| Compound | Symmetry | System | observed | Theory | Calculated band gap [eV] |
|---|---|---|---|---|---|
| cubic Y-Sc-Cu compound Y₃ScCu₄ | Im3̄m, #229 | under biaxial strain of +1% in the (111) plane, other dimensions fixed | - | r²SCAN | 0.00 |
| cubic Mg-Cu-Bi compound MgCuBi | F4̄3m, #216 | using the MgNiBi cell parameters | - | GGA-PBEsol | 0.00 |
| tetragonal ordered Ge₀.₂₅Sn₀.₇₅O | P4mm, #99 | using the CdSn₃O₄ cell parameters | - | r²SCAN | 1.22 |
| anatase-type SnO2 | I41/amd | +3% uniaxial strain along [001], other dimensions held | unstrained SnO2 (rutile, P42/mnm): band gap = 3.7 eV (0 K) | LDA | 1.41 |